compound; functional; remark; penetration barrier through the sheet from the most stable site [eV]
lone niobium adatom on suspended monolayer 1H-WSe2 with a tungsten monovacancy; r2SCAN+rVV10; "not checked against measurements; leaving the opening costs more"; 7.84
Y adatom on a free-standing 1T-SnS2 monolayer containing a single top-layer S vacancy; HSE06+rVV10 on r2SCAN+rVV10 geometries; not checked against measurements; 2.75
one Al atom on free-standing monolayer 1H-TaS2 with one Ta vacancy; r2SCAN+rVV10 on rev-vdW-DF2 geometries; "not checked against measurements; leaving the opening costs more; noisy, as this method makes the sheet falsely magnetic"; 0.00
one Hf atom on free-standing pristine monolayer 1H-MoSe2; HSE06+rVV10 on r2SCAN+rVV10 geometries; "not checked against measurements; the top is a crossing of two electronic states; a lower path may be missing; the highest hop lies on one face, not in the crossing; assumes that the spin changes freely; a lower state that displaces an atom of the sheet isn't counted"; 2.41
one Ti atom on free-standing monolayer 1H-MoTe2 with one Mo vacancy; HSE06+rVV10 on r2SCAN+rVV10 geometries; "not checked against measurements; the top is a crossing of two electronic states; leaving the opening costs more"; 5.49
one Bi atom on free-standing monolayer 1H-WSe2 with one W vacancy; HSE06+rVV10 on r2SCAN+rVV10 geometries; "not checked against measurements; assumes that the spin changes freely; leaving the opening costs more"; 2.69
one Pt atom on free-standing monolayer 1H-MoS2 with a vacancy of one Mo and three of its S neighbours (cut from the upper face); HSE06+rVV10 on r2SCAN+rVV10 geometries; "not checked against measurements; leaving the opening costs more"; 2.04
isolated Ni atom on a suspended pristine GaSe monolayer; RPBE on r2SCAN+rVV10 geometries; not checked against measurements; 1.35
isolated Pt atom on a suspended pristine GaSe monolayer; RPBE on r2SCAN+rVV10 geometries; not checked against measurements; 2.07
one Ir atom on free-standing monolayer 1H-MoSe2 with one Mo vacancy; r2SCAN+rVV10; "not checked against measurements; leaving the opening costs more"; 4.52
one aluminum atom on free-standing monolayer 1H-WSe2 with a vacancy of one tungsten and three of its selenium neighbours (cut from the upper face); HSE06+rVV10 on r2SCAN+rVV10 geometries; "not checked against measurements; leaving the opening costs more"; 1.73
one Mo atom on free-standing monolayer 1H-MoSe2 with one Mo vacancy; rev-vdW-DF2 on r2SCAN+rVV10 geometries; "not checked against measurements; leaving the opening costs more"; 7.92